Computed values

Within rev-vdW-DF2, H2 on the (211) surface of rhodium precovered with 7.5 oxygen atoms per nm² (1.07 nm² cell) is found to have a closest H(ads)–Rh(surf) contact of 1.71 Å and an intramolecular H–H bond length of the adsorbed species of 0.92 Å.